Simulation summary

When RhCo2Pt2Al5 (P4/mmm) is calculated with MACE-MPA-0 (machine-learned potential), the formation enthalpy is -0.8 eV atom⁻¹.
We ran r2SCAN meta-GGA on SbAsTe3 (P21/m) and found that its formation enthalpy is 0.0 eV atom⁻¹.
We ran r2SCAN meta-GGA on InSnBi (P-43m) and found that its formation enthalpy is 0.2 eV atom⁻¹.
When InAu2Sb (P4/mmm) is calculated with DFT-LDA, the formation enthalpy is 0.0 eV atom⁻¹.